First-principles data

When a Zn atom (neighbours O at 2.02, 2.03 and 2.12 Å; H at 1.66 Å; nearest metal Zn at 2.80 Å; 1.54 Å from the defect) at an O vacancy holding one H (charge +1; as H on metal; the missing O was bonded to 1 In and 2 Zn; nearest metals Zn at 1.5 Å, Zn at 1.6 Å, In at 2.5 Å, Ga at 2.9 Å and Zn at 3.4 Å) in amorphous InGaZnO4 of low density (5.53 g/cm³) is calculated with r²SCAN (remark: such values missed their lab check; a learned potential made the glass), the nuclear quadrupole coupling constant C_Q of ⁶⁷Zn is 19.2 MHz and the η (EFG) is 0.37.
We ran transition-state theory on PBE0-D3(BJ) on the gas-phase reaction Zr(OiPr)4 + NH3 → Zr(NH2)(OiPr)3 + iPrOH (remark: not checked against measurements; the saddle lies below the separated products; the barrier from the reactants' complex may be much higher) and found that its decadic logarithm of the rate per molecule (s⁻¹) at T = 200 °C with 100 Pa of the co-reactant is -3.2, its decadic logarithm of the rate per molecule (s⁻¹) at T = 300 °C with 100 Pa of the co-reactant is -2.5 and its decadic logarithm of the rate per molecule (s⁻¹) at T = 400 °C with 100 Pa of the co-reactant is -2.0.
We ran r²SCAN on a free-standing 1.02 nm diameter [110] nanowire of Cu [Fm-3m] (18 atoms per repeat, 300 K, current along the wire) (remark: not checked against measurements) and found that its conductance in the ballistic limit is 11.6 G₀, its specific ballistic conductance Gb/A is 1.11 ×10¹⁵ S/m², its ballistic G/A as a fraction of the bulk value is 0.943 and its (σ/τ)/(σ/τ)_bulk at equal constant τ is 0.821.
When gaseous AuMe2 (name: dimethylgold) is calculated with ωB97X-D3(BJ), the Au–C distance (center to ligand) is 2.078 Å and the angle subtended at Au by two C atoms is 142 °.
We ran r²SCAN on a Ga atom (bonded to 4 O; 3.93 Å from the defect) at an O vacancy holding two H (charge 0; as two H on metals; the missing O was bonded to 1 Ga and 3 Zn; nearest metals Zn at 1.6 Å, Ga at 1.9 Å, Zn at 1.9 Å, Zn at 3.0 Å and Zn at 3.2 Å) in amorphous oxide of Ga and Zn in the atomic ratio 1:2 (remark: such values missed their lab check; a learned potential made the glass) and found that its nuclear quadrupole coupling constant C_Q of ⁷¹Ga is 30.1 MHz and its η (EFG) is 0.56.
We ran a collision-limit estimate on r2SCAN-D4//PBE0-D3(BJ) on the gas-phase reaction Ni(iPr-fmd)2 → Ni(iPr-fmd) + iPr-fmd (iPr-fmd: N,N'-diisopropylformamidinato) (remark: not checked against measurements; a ground state's spin is unsure) and found that its log₁₀ of the upper-bound high-pressure-limit rate coefficient in s⁻¹ at 200 °C is -17.2, its log₁₀ of the upper-bound high-pressure-limit rate coefficient in s⁻¹ at 300 °C is -10.3 and its log₁₀ of the upper-bound high-pressure-limit rate coefficient in s⁻¹ at 400 °C is -5.6.
When MoO2Cl2 adsorbed on a full inhibitor layer of bis(dimethylamino)dimethylsilane (bound by SiMe2(NMe2)2 → SiC6H17N2* + ½ H2; 2.0 per nm²) on clean Mo(110) surface (in-plane cell area 1.54 nm²) is calculated with optB88-vdW//r2SCAN+rVV10 (remark: not checked against measurements; the adsorbed precursor is ionized, so this holds only at about one per cell), the molecular adsorption energy (negative if bound) is -1.39 eV.
We ran RPBE//rev-vdW-DF2 on the reaction CH3CH* + O* → CH3C* + OH* on Co(0001) (remark: not checked against measurements) and found that its reaction energy with each species adsorbed separately is -0.29 eV.
When a 4-layer stack of H-MoTe2 in AbA CaC AcA CbC stacking (anion positions in capital letters, lowest atomic plane first) is calculated with HSE06 on r2SCAN+rVV10 geometries (remark: not checked against measurements), the VBM at Γ relative to the vacuum level above is -5.186 eV, the layer-projected weight of the valence band maximum (VBM) on layer 1 from the bottom is 10 %, the layer-projected weight of the valence band maximum (VBM) on layer 2 from the bottom is 40 %, the layer-projected weight of the valence band maximum (VBM) on layer 3 from the bottom is 40 %, the layer-projected weight of the valence band maximum (VBM) on layer 4 from the bottom is 10 % and the CBM energy at 0.60 of the distance from Γ to K, referenced to the top-surface vacuum level is -3.847 eV.
When the P + Pd system (two neutral atoms in free space) (lowest-lying state found, central collision (b = 0), energy in the centre-of-mass frame) is calculated with scalar-relativistic r2SCAN (remark: not checked against measurements), the internuclear separation at closest approach for E = 1000 eV is 0.541 Å and the internuclear separation at closest approach for E = 3000 eV is 0.3696 Å.
When LaRh3Ga2 [P6/mmm] (r2SCAN structure) is calculated with r²SCAN, the Sharvin conductance per unit area through the (0001) plane is 0.978 ×10¹⁵ S/m², the Sharvin conductance per unit area through the (10-10) plane is 0.382 ×10¹⁵ S/m², the Sharvin conductance per unit area through the (11-20) plane is 0.378 ×10¹⁵ S/m² and the Sharvin conductance per unit area through the (10-11) plane is 0.860 ×10¹⁵ S/m².
We ran DD-RSH-CAM on an Ir substitutional on Mo in 2H-MoS2 and found that its highest thermodynamically stable charge state is 1 e and its lowest stable net charge is -1 e.